Computed values

Within r2SCAN+rVV10, the sodium protactinium selenide Na2PaSe3 (C2/m, No. 12) is found to have a nearest-neighbour Pa–Se distance of 2.86 angstrom and a nearest-neighbour Na–Se distance of 2.93 angstrom.

Within DFT (r2SCAN), Fe4Ir3Pd intermetallic (Pmmm, No. 47) is found to have a nearest-neighbour Fe–Ir distance of 2.58 angstrom and a nearest-neighbour Fe–Pd distance of 2.62 angstrom.

ZrCu2Al2 (I4/mmm) was studied in DFT (r2SCAN), where its nearest-neighbour Cu–Cu distance equals 2.26 angstrom, its nearest-neighbour Cu–Al distance equals 2.42 angstrom and its nearest-neighbour Zr–Cu distance equals 2.98 angstrom.

Within DFT (r2SCAN), FeNi2Ir intermetallic (P4/mmm, No. 123) is found to have a nearest-neighbour Fe–Ir distance of 2.55 angstrom and a nearest-neighbour Ni–Ni distance of 2.55 angstrom.

the potassium sodium telluride KNa5Te3 (Cmcm, No. 63) was studied in r2SCAN+rVV10, where its nearest-neighbour Na–Te distance equals 3.02 angstrom, its nearest-neighbour Na–Na distance equals 3.13 angstrom and its nearest-neighbour K–Te distance equals 3.66 angstrom.

Within r2SCAN+U, Mn2CrTaO6 (R3) is found to have a nearest-neighbour Ta–O distance of 1.95 angstrom, a nearest-neighbour Cr–O distance of 1.98 angstrom and a nearest-neighbour Mn–O distance of 2.08 angstrom.

K5Pb24 intermetallic (I-43m, No. 217) was studied in DFT (r2SCAN), where its nearest-neighbour Pb–Pb distance equals 3.15 angstrom, its nearest-neighbour K–Pb distance equals 3.54 angstrom and its nearest-neighbour K–K distance equals 3.88 angstrom.

Within DFT (r2SCAN), the iron rhodium boride FeRh12B6 (Im-3, No. 204) is found to have a nearest-neighbour B–B distance of 1.81 angstrom, a nearest-neighbour Rh–B distance of 2.10 angstrom and a nearest-neighbour Fe–Rh distance of 2.70 angstrom.

Within r2SCAN+rVV10, Sn5S2I6 (C2/m, No. 12) is found to have a nearest-neighbour Sn–S distance of 2.62 angstrom and a nearest-neighbour Sn–I distance of 3.13 angstrom.

the cesium lutetium silver telluride CsLuAgTe3 (Cmcm, No. 63) was studied in r2SCAN+rVV10, where its nearest-neighbour Ag–Te distance equals 2.75 angstrom, its nearest-neighbour Lu–Te distance equals 3.01 angstrom and its nearest-neighbour Cs–Te distance equals 3.83 angstrom.

Within DFT (r2SCAN), Zr3Co2Al5 intermetallic (P4/mbm, No. 127) is found to have a nearest-neighbour Co–Al distance of 2.52 angstrom, a nearest-neighbour Zr–Co distance of 2.58 angstrom and a nearest-neighbour Zr–Al distance of 2.86 angstrom.

Within DFT (r2SCAN), MnRh3Zn2 (Cmmm) is found to have a nearest-neighbour Rh–Zn distance of 2.58 angstrom and a nearest-neighbour Mn–Rh distance of 2.59 angstrom.

Li2UAt6 (P-31m, No. 162) was studied in r2SCAN+rVV10, where its nearest-neighbour Li–At distance equals 3.09 angstrom and its nearest-neighbour U–At distance equals 3.11 angstrom.

Within DFT (r2SCAN), Ca4Pd7Au6 intermetallic (Im-3m, No. 229) is found to have a nearest-neighbour Pd–Au distance of 2.63 angstrom and a nearest-neighbour Ca–Pd distance of 3.06 angstrom.

Within r2SCAN+rVV10, the tantalum vanadium selenide TaVSe3 (C2/m, No. 12) is found to have a nearest-neighbour V–Se distance of 2.45 angstrom and a nearest-neighbour Ta–Se distance of 2.54 angstrom.

Cs2PtBr3Cl (Amm2, No. 38) was studied in r2SCAN+rVV10, where its nearest-neighbour Pt–Cl distance equals 2.33 angstrom, its nearest-neighbour Pt–Br distance equals 2.44 angstrom and its nearest-neighbour Cs–Cl distance equals 3.49 angstrom.

Within r2SCAN+rVV10, the potassium manganese antimonide KMnSb (P4/nmm, No. 129) is found to have a nearest-neighbour Mn–Sb distance of 2.79 angstrom and a nearest-neighbour K–Sb distance of 3.51 angstrom.

the yttrium scandium sulfide YSc3S4 (Cmmm, No. 65) was studied in DFT (r2SCAN), where its nearest-neighbour Sc–S distance equals 2.59 angstrom and its nearest-neighbour Y–S distance equals 2.71 angstrom.

the tantalum platinum telluride Ta2PtTe6 (C2/m, No. 12) was studied in r2SCAN+rVV10, where its nearest-neighbour Pt–Te distance equals 2.62 angstrom and its nearest-neighbour Ta–Te distance equals 2.80 angstrom.

Within DFT (r2SCAN), Zr6IrAl2 (P-62m) is found to have a nearest-neighbour Zr–Ir distance of 2.68 angstrom and a nearest-neighbour Zr–Al distance of 2.97 angstrom.

Within DFT (r2SCAN), Sc5PtAg4 intermetallic (P4/mmm, No. 123) is found to have a nearest-neighbour Sc–Pt distance of 2.85 angstrom and a nearest-neighbour Sc–Ag distance of 2.94 angstrom.

the palladium copper arsenide Pd4CuAs2 (P4/mmm, No. 123) was studied in DFT (r2SCAN), where its nearest-neighbour Pd–As distance equals 2.54 angstrom and its nearest-neighbour Pd–Cu distance equals 2.68 angstrom.

Hf4Ti2Al3C3 (C2/c) was studied in DFT (r2SCAN), where its nearest-neighbour Ti–C distance equals 2.14 angstrom, its nearest-neighbour Hf–C distance equals 2.24 angstrom and its nearest-neighbour Al–Al distance equals 2.90 angstrom.

BaLa5Zn4 (P4/mmm) was studied in DFT (r2SCAN), where its nearest-neighbour La–Zn distance equals 3.17 angstrom and its nearest-neighbour Ba–Ba distance equals 3.81 angstrom.

Within DFT (r2SCAN), Sc4Ir3Al16 (P4/mmm) is found to have a nearest-neighbour Ir–Al distance of 2.40 angstrom, a nearest-neighbour Al–Al distance of 2.61 angstrom and a nearest-neighbour Sc–Al distance of 2.95 angstrom.

NiPtGa intermetallic (C2/m, No. 12) was studied in DFT (r2SCAN), where its nearest-neighbour Pt–Ga distance equals 2.54 angstrom and its nearest-neighbour Ni–Ga distance equals 2.57 angstrom.

Li2AgSbBr6 (R3, No. 146) was studied in r2SCAN+rVV10, where its nearest-neighbour Li–Br distance equals 2.63 angstrom, its nearest-neighbour Ag–Br distance equals 2.78 angstrom and its nearest-neighbour Sb–Br distance equals 2.79 angstrom.

Within DFT (r2SCAN), the hafnium tin oxide HfSnO4 (I4_1/a, No. 88) is found to have a nearest-neighbour Sn–O distance of 1.98 angstrom and a nearest-neighbour Hf–O distance of 2.12 angstrom.

Li2(OH)At (Pnma) was studied in DFT (r2SCAN), where its nearest-neighbour O–H distance equals 0.97 angstrom, its nearest-neighbour Li–O distance equals 1.93 angstrom and its nearest-neighbour H–At distance equals 2.84 angstrom.

Ni4CuAl3 intermetallic (P4/mmm, No. 123) was studied in DFT (r2SCAN), where its nearest-neighbour Ni–Al distance equals 2.43 angstrom and its nearest-neighbour Ni–Cu distance equals 2.45 angstrom.

Within DFT (r2SCAN), Y6C3SeS2 (C2/m, No. 12) is found to have a nearest-neighbour Y–C distance of 2.50 angstrom, a nearest-neighbour Y–S distance of 2.83 angstrom and a nearest-neighbour Y–Se distance of 2.88 angstrom.

Na2AgAsS4 (I-4, No. 82) was studied in r2SCAN+rVV10, where its nearest-neighbour As–S distance equals 2.18 angstrom, its nearest-neighbour Ag–S distance equals 2.56 angstrom and its nearest-neighbour Na–S distance equals 2.76 angstrom.